Simulation summary

Calculations on the In2S3(001) [I41/amd]/AlP(100) [F-43m] interface with r2SCAN+rVV10 yield an interface separation energy of 1.96 J/m2, a minimum interfacial distance of 2.23 angstrom and an interface dipole (ID) of 0.789 eV.